Within r2SCAN with HSE06 band edges, La_Si in beta-silicon carbide (remark: less sure for a partly filled d or f shell; this method missed its lab check) is found to have a (0/-) defect level above the top of the valence band of 1.52 eV and a (0/-) defect level below the bottom of the conduction band of 0.71 eV.